Calculated properties

When C12H4F4Cl2O2 in P-1 (at 4 GPa) is calculated with rVV10 (remark: without LO-TO splitting), the top optical phonon is 3168 cm⁻¹.